First-principles data

compound & case & functional & remark & result \\
\hline
free-standing Hf$_{0.5}$Zr$_{0.5}$O$_2$ slab (parent phase: polar orthorhombic Pca21, orientation: (010), cation layers: 6) & polarization along the c axis, alternating Hf/Zr layers, coverage of 2 NH$_3$ per 27 Å² on each surface & r²SCAN on r²SCAN+rVV10 geometries & not checked against measurements & surface energy (mean of both faces, relative to the crystal and free NH3 at 0 K) 0.5 J/m^2; E$_{form}$ from bulk monoclinic P21/c and free molecular NH$_3$ at 0 K 189.1 meV per cation; E$_{rel}$ of the parent crystal (reference: bulk monoclinic P21/c) 54.6 meV per cation; ΔE$_{ads}$ per NH$_3$ vs. the bare slab (exothermic if negative) -1.222 eV \\
vacuum-separated ZrO$_2$ (110) slab containing 6 cation planes and constructed from the tetragonal structure (space group P42/nmc) & indices based on a 3.6 × 3.6 × 5.2 Å unit cell, -3% in-plane biaxial strain, no adsorbates & PBEsol on r²SCAN+rVV10 geometries & not checked against measurements; it may have no barrier to the lower form; only metastable & surface energy (mean of both faces, relative to the equally strained crystal) 1.6 J/m^2; relative energy (unstrained monoclinic P21/c bulk taken as zero) 566.2 meV per cation; vacuum-level difference ΔE$_{vac}$ between the two sides (absolute value) 0.00 eV \\
a free-standing (100) film of 7 cation layers cut from antipolar orthorhombic (Pbca) HfO2 & indexed on a 10.0 × 5.2 × 5.0 Å cell, bare & r²SCAN on r²SCAN+rVV10 geometries & not checked against measurements & surface energy (mean of both faces) 2.2 J/m^2; relative energy ΔE referenced to monoclinic P21/c bulk 554.5 meV per cation; E$_{rel}$ of the parent crystal (reference: bulk monoclinic P21/c) 44.1 meV per cation; vacuum-level difference ΔE$_{vac}$ between the two sides (absolute value) 0.21 eV \\